DFT results

Task: estimate the HISS result for the (110) surface plane of Ba3ZnN2O in P4/mmm, No. 123 (film thickness 11.5 Å).
Answer: IP 2.97 eV

Q: What does LDA give for a sheet of SnS in Cmc21 (2 layers)?
A: The IP is 4.90 eV.
When SnS (Pnma) is measured, the ionisation energy is 4.71 eV (single crystal, 300 K, XPS).

Q: What does HSE06+D3(BJ) give for a sheet of InGaSSe2 in R3m, No. 160 (2-layer slab) (remark: doubtful: the run may have ended in a false, metastable or unconverged electronic or spin state)?
A: The IP is 5.05 eV.

Q: What does rVV10 give for a sheet of 14H-PbI2 (2-layer slab)?
A: The IP is 6.36 eV.

Q: What does r²SCAN give for the (001) surface plane of Sr2SiO4 in Fddd, No. 70 (film thickness 6.4 Å)?
A: The IP is 5.99 eV.

Task: estimate the LDA result for a sheet of Ga2TeS (remark: doubtful).
Answer: IP 5.06 eV

Q: What does r²SCAN+D3(BJ) give for a sheet of TaSe2H in R3m, No. 160 (1-layer)?
A: The IP is 6.40 eV.

Q: What does HISS give for the (001) surface plane of wolframite-type MgMoO4 (film thickness 4.9 Å)?
A: The IP is 9.56 eV.

Q: What does r²SCAN give for the (010) surface plane of Mg2Zn2S3Te in Cm, No. 8 (film thickness 8.0 Å)?
A: The IP is 6.24 eV.

Task: estimate the HSE06 result for the (11-20) surface of InGa3N2Sb2 in R3m (5.7 Å film).
Answer: IP 4.89 eV

Q: What does PBEsol give for the (11-20) surface of SrNiTeO6 in P312 (5.0 Å film)?
A: The IP is 6.34 eV.

Q: What does r²SCAN+D3(BJ) give for the (010) surface plane of Ba3MoO6 in C2/m, No. 12 (film thickness 12.1 Å) (remark: doubtful: the cells may differ in a second way, such as a distortion that only some of them made, so their differences needn't come from the stated change)?
A: The IP is 4.73 eV.

Task: estimate the HSE06 result for the (001) surface plane of PbO2 in Pnma, No. 62 (film thickness 8.5 Å) (remark: doubtful: the cells may differ in a second way, such as a distortion that only some of them made, so their differences needn't come from the stated change).
Answer: IP 9.00 eV

Q: What does PBEsol give for a (110) film of Al2PAs (thickness ≈ 8 Å)?
A: The IP is 5.59 eV.

Task: estimate the r²SCAN result for a sheet of PtSSe.
Answer: IP 6.17 eV

Task: estimate the rMS-RPBEl result for a sheet of Mg2SeI2 in R-3m, No. 166 (3-layer slab).
Answer: IP 6.15 eV

Task: estimate the HSE06+D3(BJ) result for a sheet of W2Mo3S10 in Cm, No. 8 (2-layer slab).
Answer: IP 5.84 eV

Task: estimate the PBEsol result for the (001) surface plane of CaTiF6 in Fm-3m, No. 225 (film thickness 12.3 Å).
Answer: IP 9.26 eV

Task: estimate the MS-PBEl result for the (100) surface plane of CaMgGe in Pnma, No. 62 (film thickness 14.8 Å).
Answer: IP 2.00 eV

Task: estimate the HSE06 result for the (010) surface of BeCuGaSe3 in Cm (3.8 Å film).
Answer: IP 6.01 eV

Task: estimate the r²SCAN+rVV10 result for a sheet of In2PbF4 in I4/mmm, No. 139 (4-layer slab).
Answer: IP 4.75 eV

Q: What does r²SCAN+rVV10 give for the (11-20) surface of NaTl2CrCl6 in P-3m1 (13.8 Å film)?
A: The IP is 6.87 eV.

Q: What does r²SCAN give for the (100) surface plane of KLi2F3 in I4/mmm, No. 139 (film thickness 9.4 Å)?
A: The IP is 7.48 eV.

Q: What does EV93 give for the (010) surface plane of CsAuTe2Se in C2/c, No. 15 (film thickness 13.2 Å)?
A: The IP is 3.65 eV.

Q: What does HSE06 give for the (100) surface of Rb3AuSn4 in Pmmn (7.1 Å film)?
A: The IP is 3.21 eV.

Task: estimate the HSE06 result for the (11-20) surface plane of CeTi2O6 in P-31m, No. 162 (film thickness 7.6 Å).
Answer: IP 7.77 eV

Task: estimate the SOGGA result for the (100) surface plane of melilite-type Ba2CuGe2O7 (film thickness 8.5 Å).
Answer: IP 3.89 eV

Task: estimate the r²SCAN+SOC result for the (010) surface plane of In2GaP2Sb in Cm, No. 8 (film thickness 6.3 Å).
Answer: IP 5.15 eV

Q: What does rVV10 give for a sheet of In2ZrI6 in R-3, No. 148 (3-layer slab)?
A: The IP is 5.70 eV.

Task: estimate the r²SCAN result for the (010) surface plane of IrSiTe in P21/c, No. 14 (film thickness 9.4 Å).
Answer: IP 5.03 eV

Q: What does HSE06+D3(BJ) give for a sheet of HfPtS4 in C2/m, No. 12 (2-layer slab)?
A: The IP is 6.72 eV.

Task: estimate the TASK result for the (010) surface of Cd4HgS5 in Imm2 (10.3 Å film).
Answer: IP 6.05 eV